Tl2BaCd2Se4 (C2/m); PET-OMat-S (machine-learned potential) (remark: without LO-TO splitting); top optical phonon 173 cm-1
B8P6SbAs (Amm2, orthorhombic), -2.4% [001] uniaxial strain; r2SCAN; volume 12.4 Å³/atom
infinite-layer NdNiO2; optPBE-vdW; net moment 0.84 μB/atom
Y3SiN (Pm-3m, cubic); PBEsol; density of states within about 0.2 eV of the Fermi level 0.544 states/eV per atom
Sc4TiCd5 (P4/mmm, tetragonal); rMS-RPBEl; density of states within about 0.2 eV of the Fermi level 0.791 states/eV per atom; spin polarisation near the Fermi level 2.38 %; largest spin moment on one atom 0.926 μB
ordered Sc0.4In0.2Ga0.4N (R3m, rhombohedral), 1.5 GPa; r2SCAN; calculated smallest direct gap 1.741 eV
Hg3S2Se (P63mc, hexagonal); HSE06 (remark: doubtful: it includes the strain energy of another functional's geometry); energy of formation -0.23 eV/atom
kesterite Cu2ZnGeTe4; PBEsol; volume 26.7 Å³/atom